First-principles data

Q: What does r²SCAN give for Cu3Au8In2 (space group Cmmm)?
A: The Vzz(In) is -11.9 ×10²¹ V/m², the In quadrupolar asymmetry parameter ηQ is 0.05, the magnitude of CQ(In) is 222 MHz and the highest In NQR frequency is 37.0 MHz.

Task: estimate the r²SCAN result for SrBeF4 (space group P21/c).
Answer: effective mass mn* for electrons 15° away from the a axis 0.52 m0, electron effective mass along [010] 0.56 m0 and electron effective mass at 15° from c* 0.59 m0

Task: estimate the HSE06 result for Cs₂KVOF₅ (space group I4mm).
Answer: calculated min. direct gap 4.17 eV

Q: What does r²SCAN give for HfTa₄Ru₅ (space group P4/mmm)?
A: The minimum Ta–Ru interatomic distance is 2.70 Å and the minimum Hf–Ru interatomic distance is 2.81 Å.

Q: What does r²SCAN+rVV10 give for C₁₁H₁₁NO₃S₂ (space group P-1)?
A: The average C Bader charge is 0.03 e, the average H Bader charge is 0.09 e, the average O Bader charge is -0.73 e, the average N Bader charge is 0.35 e and the average S Bader charge is 0.23 e.

Q: What does r²SCAN give for LaYCu₂Ge₂ (space group P-3m1)?
A: The interband ε2 at 3 eV is 11 and the interband ε2 at 5 eV is 9.3.

Task: estimate the r²SCAN+rVV10 shifted to the HSE06 gap result for C₇H₆FNS (space group P-1).
Answer: direct absorption edge (α = 1 μm⁻¹) 3.27 eV, calculated offset of the absorption onset above the band gap 0.37 eV, direct absorption edge (α = 10 μm⁻¹) 3.59 eV, absorption coefficient at 589 nm from direct transitions 0.00 per μm and ideal solar cell efficiency η (thickness L = 0.5 μm, direct absorption) 2.2 %

Q: What does r²SCAN give for BaMg₃Ag (space group P6₃/mmc)?
A: The ρ_calc is 3.73 g/cm3.

Task: estimate the r²SCAN result for TiCu₆Be₆ (space group Immm).
Answer: avg. Bader vol. (Ti) 10.1 Å3, avg. Bader vol. (Cu) 17.4 Å3 and avg. Bader vol. (Be) 2.9 Å3

Task: estimate the r²SCAN result for K₃NaP₂O₆F₂ (space group P-3m1).
Answer: E(VB) − E(VB−1) 0.06 eV

Task: estimate the r²SCAN result for ZrNb(PO₄)₃ (space group R3c).
Answer: E(VB) − E(VB−1) 0.00 eV

Q: What does r²SCAN with spin–orbit coupling give for CaGa₂Br₄ (space group C2/m)?
A: The spin splitting of the valence band is 0.00 meV, the valence-band spin-splitting coefficient α is 0.00 eV Å, the spin-orbit-induced spin splitting in the conduction band is 0.00 meV and the conduction-band spin-splitting coefficient α is 0.00 eV Å.